Computed values

Be4TeO3 in Amm2, No. 38 by DFT-PBEsol -> reflectivity at 589 nm 17.43 %, n(589 nm) 2.415, imaginary refractive index (589 nm) 0.190, n(193 nm) 1.990, imaginary refractive index (193 nm) 1.471
Hf4TaNbC6 in C2/m by DFT-PBEsol (remark: without LO-TO splitting) -> highest-frequency Γ mode without LO–TO splitting 703 1/cm